trigonal HfZr2N3 in P-3m1, #164, O_N center (site 4 of 4), 1 in 18 by r²SCAN → density of states within about 0.4 eV of the Fermi level 0.261 states/eV per atom
rhombohedral YSc2In2N5 in R3m, #160, Va_N^{0} center (next to 6 Sc), 30-atom cell, from the pure elements by PET-MAD-S 1.6 (machine-learned potential) → formation energy 4.14 eV
hexagonal WCr2P3 in P-6m2, #187, (11-20)-oriented surface, 6.2 Å film by r²SCAN (remark: doubtful) → density of states within about 0.2 eV of the Fermi level 0.909 states/eV per atom
trigonal Mn3FeTe4 in P-3m1, #164, (10-10)-oriented surface, 7.1 Å film by optB88-vdW → work function 4.62 eV
orthorhombic ZrPtGe2 in Pmn2_1, #31, (1 0 0)-oriented surface, 6.1 Å film by GGA-PBEsol → work function 4.44 eV
PbTiCl6 in R3, sheet, 1 layer by PET-MAD-S 1.6+D3(BJ) (machine-learned potential) → cleavage energy 0.19 J/m2
scheelite-type bismuth arsenate, (0 0 1)-oriented surface, 5.8 Å film by BLYP → ionization energy 7.08 eV
rhombohedral bismuth selenide by PBE+D3 (remark: doubtful: the gap is so narrow that the bands may be crossed or inverted) → computed band gap 0.13 eV; vs experimental value: band gap = 0.3 eV (298 K)